{"compound": "Al3YN4", "space_group": "Cm", "system": "Zn interstitial", "method": "r2SCAN", "insertion voltage V_ins (one Zn atom added) [V]": -2.01, "relaxation volume of one Zn interstitial [Å3]": 23.5, "net cell magnetic moment change ΔM for one added Zn atom [μ_B]": 2}
{"compound": "Nb4SrO6", "space_group": "P4/mmm", "system": "Zn interstitial", "method": "r2SCAN", "remark": "with one Nb atom pushed out of its site", "insertion voltage V_ins (one Zn atom added) [V]": -1.91, "relaxation volume of one Zn interstitial [Å3]": 7.7}
{"compound": "Pt3NiSi4", "space_group": "P2_1/m", "system": "Zn interstitial", "method": "r2SCAN", "remark": "with one Ni atom pushed out of its site", "insertion voltage V_ins (one Zn atom added) [V]": -0.90, "relaxation volume of one Zn interstitial [Å3]": 17.7}
{"compound": "ZrScN", "space_group": "P-6m2", "system": "Zn interstitial", "method": "r2SCAN", "insertion voltage V_ins (one Zn atom added) [V]": -0.17, "relaxation volume of one Zn interstitial [Å3]": 11.2, "net cell magnetic moment change ΔM for one added Zn atom [μ_B]": 1.99}